At the r2SCAN+rVV10//rev-vdW-DF2 level, the SiBr3CH3–MoSi2(110) adsorption system (tetragonal substrate, molybdenum/silicon surface termination) (remark: the same calculation in rev-vdW-DF2 missed its lab check on binding energies) shows a harmonic free energy of adsorption at 10 Pa (200 °C) of -0.85 eV, a harmonic free energy of adsorption at 10 Pa (300 °C) of -0.59 eV and a harmonic free energy of adsorption at 10 Pa (400 °C) of -0.33 eV.

At the RPBE level, Al2O3 (R-3c) (corundum structure, (01-12)[01-1-1] shear, all other stress components relaxed) (remark: not checked against measurements) shows an engineering shear strain at the peak stress of 24.5 %.

At the HSE06 on r2SCAN geometries level, Cu interstitial in a-Sc2O3 (E_F at midgap) (remark: not checked against measurements; a learned potential made the glass) shows a most stable charge state of 1 e.

According to HSE06 on r2SCAN geometries, an In atom (bonded to 6 O; 3.54 Å from the defect) at interstitial H (charge -1; as H on metal; nearest metals Ga at 1.6 Å, Ga at 2.0 Å, Ga at 2.8 Å, In at 3.2 Å and In at 3.2 Å) in amorphous In-Ga oxide (In:Ga = 1:1) (remark: such values missed their lab check, which had only other elements; a learned potential made the glass; usually not the lowest form at this charge) has a quadrupole coupling C_Q of ¹¹⁵In of -164 MHz.

According to r2SCAN+rVV10, Zr(NEtMe)4 adsorbed on TiN(111), with a full layer of NH in the places of the next N (coverage 0.68 per nm², intact) (remark: an idealized termination) has a shortest nonbonded distance from adsorbate H to surface H of 2.04 Å, a largest change in Zr-N bond length on adsorption of -0.015 Å and a largest change in C-H bond length on adsorption of 0.011 Å.

According to HISS + transition-state theory with a kT/h prefactor, near-interface oxygen vacancy in a-HfO2/a-InGa3Zn2O8 (0.7 Å into the amorphous InGa3Zn2O8 from interface 1, total charge +1, reaction: H in the O vacancy → the vacancy + H on a nearby anion) (remark: one path at one site in one model; not checked against measurements) has a log10 of the zero-point-corrected forward rate per second (at 125 °C) of 0.7, a log10 of the zero-point-corrected forward rate per second (at 400 °C) of 5.9, a log10 of the zero-point-corrected reverse rate per second (at 125 °C) of -1.5 and a log10 of the zero-point-corrected reverse rate per second (at 400 °C) of 4.6.

According to r²SCAN, an In atom (bonded to 5 O at 2.04 to 2.27 Å) in amorphous InGaZnO4 of low density (4.75 g/cm³) (defect-free, quenched sample 3) (remark: such values missed their lab check, which had only other elements; a learned potential made the glass) has a quadrupole coupling C_Q of ¹¹⁵In of -140 MHz and a field-gradient asymmetry η of 0.33.

At the r²SCAN level, the complex formed by a H interstitial and a vacancy on the O sublattice in cubic In2O3 (charge +1, atom: O with 4 In at 2.11 to 2.28 Å, 2.7 Å from the defect) (remark: the H fills the vacancy) shows a Bader charge of O (ground state) of -1.27 e and a change in the Bader charge of O (from the perfect crystal) of 0.02 e.